DFT results

Compound  Symmetry  Case  Functional  Shortest F-V distance [Å]  Shortest F-N distance [Å]  Distance of F from the nearest ideal V site [Å]
trigonal V2N  P-31m  F_i defect, ground-state configuration, F adjacent to 6 V and 8 N  r2SCAN  2.19  2.36  2.01